First-principles data

pristine monoclinic HfO2(-111), surface Hf atom (bonded to 6 O, and to Si of the adsorbate; 1.3 Å below the adsorbate-free surface's top heavy atom) beside reacted Si2H6 (split into SiH3 (on O) and SiH3 (on Hf)), θ = 0.76 nm⁻²
functional: r2SCAN on r2SCAN+rVV10 geometries
remark: other products may be lower
Bader charge on Hf in the ground state: 2.52 e
QTAIM charge of Hf in the presence of the core hole, including the hole's charge: 2.52 e

gas-phase reaction TaF5 + NH3 → TaF4(NH2) + HF
functional: PBE0-D3(BJ)
imaginary frequency of the transition state (absolute value): 81 cm-1
breaking N-H bond length in the transition state: 1.769 angstrom
breaking Ta-F bond length in the transition state: 3.002 angstrom
internuclear distance of the partially formed F-H bond in the activated complex: 0.948 angstrom
internuclear distance of the partially formed Ta-N bond in the activated complex: 2.001 angstrom

the reaction CH3CCH* → CH2CCH* + H* on Si-terminated IrSi(011) (axes b < a < c)
functional: rev-vdW-DF2
C-H bond length in the transition state (breaking bond): 1.65 angstrom
absolute value of the transition-state imaginary frequency, frozen slab: 688 cm-1
net Bader charge of the adsorbate at the transition state: -1.27 e
ΔZPE‡ (forward): -0.17 eV

HfF4(100) surface, reaction Hf(NH3)* + 4 F* → Hf vacancy + HfF4(NH3)(g) at a top Hf atom (originally bonded to 6 F), 1.52 nm² slab cell
functional: HSE06-D3(BJ)//r2SCAN+rVV10
remark: not checked against measurements
E_des of the etch product: 3.81 eV

gaseous Ru(MeCp)(dmpd), name: (2,4-dimethylpentadienyl)(methylcyclopentadienyl)ruthenium
functional: ωB97M-V without VV10//ωB97X-D3(BJ)
remark: not checked against measurements
static isotropic electronic polarizability α_iso: 26.1 Å3

otherwise hydrogen-covered silicon (001)-(2×1) surface, reaction SiCl4(g) → SiCl3* + Cl* (dissociative adsorption; SiCl3 goes to the Ge atom and Cl to the Si atom) at neighbouring atoms of two dimers in one row (bare Si and bare Ge), in-plane supercell area 2.36 nm²
functional: transition-state theory on r2SCAN+rVV10
remark: this method missed its lab check on barriers
log₁₀ of the rate of crossing the barrier from the gas, per free site, in s⁻¹, at p = 1 Torr and T = 400 °C: 0.8
log₁₀ of the rate of crossing the barrier from the gas, per free site, in s⁻¹, at p = 1 Torr and T = 600 °C: 1.1
log₁₀ of the rate of crossing the barrier from the gas, per free site, in s⁻¹, at p = 1 Torr and T = 800 °C: 1.3
log₁₀ of the rate of crossing the barrier from the gas, per free site, in s⁻¹, at p = 1 Torr and T = 1000 °C: 1.5
common logarithm of the rate constant in s⁻¹ for the adsorbed reactant to cross the barrier at 400 °C: 9.4
common logarithm of the rate constant in s⁻¹ for the adsorbed reactant to cross the barrier at 600 °C: 10.1

Ni(NO) adsorption on Ni-terminated δ-Ni2Si(100), axes ordered b < a < c
functional: rev-vdW-DF2
Bader net charge Q_ads: -0.03 e
work function shift on adsorption at 1 adsorbate per 1.05 nm²: -0.07 eV
highest adsorbate normal-mode frequency (harmonic approximation): 1822 cm-1

the gas-phase dissociative ionization e⁻ + Hf(NMe2)2(OH)2 → Hf(NMe2)2(OH) + OH⁺ + 2 e⁻
functional: PBE0-D3(BJ)//ωB97X-D3(BJ)
remark: not checked against measurements
thermochemical reaction threshold ΔE(0 K): 18.48 eV